1. GaAl3P4 in P-43m, S-on-P substitution (SP), ordered alloy: HSE06 + a hydrogenic model with r2SCAN's band mass (remark: this method missed its lab check) donor level (+/0) above E_v 2.16 eV, donor level (+/0) below E_c 0.15 eV
2. rebonded SB step model of otherwise clean Si(001)-(2 × 1), reaction CH3* + H* → CH4(g) (recombinative desorption) at two neighbouring rebonded atoms at a step's foot (Ge-CH3 and Ge-H), surface cell area 4.73 nm²: r2SCAN+rVV10 (remark: a structure isn't fully relaxed; other bonds change too; the steps were kept buckled, though a level form with spins is lower in some methods) difference in zero-point energy between the separated products and the reactant state (products minus reactant) 0.00 eV
3. Si(100)-(2×1), with one OH and one H on each dimer, and every OH on the same side of the row, surface O atom (bonded to Si, and to Al of the adsorbate; 0.1 Å below the adsorbate-free surface's top heavy atom) beside reacted Al(NMe2)3 (turned into C6H19AlN3 (with H from the slab, on O)), coverage 0.85 per nm²: HSE06 ΔSCF on r2SCAN+rVV10 geometries (remark: its lab check passed, but had no case like this; the surface is metastable, as it has a lower form; other products may be lower) O 1s BE (vs. E_vac of the adsorbate-free surface, one-point calibration to experiment) 534.90 eV
4. InGaZnO4 (IGZO) in P2/m, W-on-Ga substitution (WGa), Ga and Zn ordered in rows, charge +2, spin 1/2, about Cs symmetry, nucleus: Zn with 4 O at 1.92 to 2.06 Å, 3.3 Å from the atom with the most spin, mean of 2 alike: r2SCAN on HSE06 geometries (remark: sensitive to the k-mesh) ⁶⁷Zn quadrupolar coupling constant C_Q 14.1 MHz, integrated spin magnetization in the atom's Voronoi volume 0.001 electrons